DFT results

La3Pt2Au3 (space group No. 63) by DFT-r2SCAN -> R(450 nm) 44 %, R(550 nm) 43 %, R(633 nm) 45 %, R(650 nm) 46 %
SrGa3Al4 (space group No. 123) by DFT-r2SCAN (remark: metallic, and in good metals electrons carry most of the heat) -> electronic thermal conductivity κe at 300 K estimated using the Wiedemann-Franz law 40 W/m·K, B/G ratio 1.47, longitudinal acoustic velocity 5.44 km/s, shear-wave speed cs 3.25 km/s, average sound velocity 3.60 km/s, Debye temperature TD 393 K, lower limit of lattice thermal conductivity 0.90 W/m·K
quadruple perovskite SmCu3Fe4O12 by r2SCAN+U shifted to the HSE06 gap -> coefficient of direct absorption for 589 nm light 1.7 per μm, theoretical maximum power conversion efficiency of a 0.5 μm thick solar cell from direct absorption 20.7 %
silica (space group No. 14) by DFT-r2SCAN -> electron effective mass at 9° from the normal to the bc plane 0.54 m₀, effective electron mass in the b direction 0.54 m₀, effective mass of electrons at an angle of 9° to the crystallographic c axis 0.55 m₀; vs measured: SiO2 (amorphous): electron mass = 0.5 m_e (film, tunnelling effective mass, thermally grown thin oxide, Fowler-Nordheim tunnelling)